We ran SOGGA on Sn3SeTe2 [P3m1] (P3m1 order with 33% unlike pairs) and found that its E − E(P$\bar{3}$m1 order, 33% unlike pairs) is 0.001 meV/atom.
We ran B1WC on Pb$_3$S$_2$Te [P$\bar{3}$m1] (P3m1 site ordering, fraction of unlike pairs = 17%) (remark: doubtful: it includes the strain energy of another functional's geometry) and found that its E − E(P$\bar{3}$m1 order, 33% unlike pairs) is -0.294 meV/atom.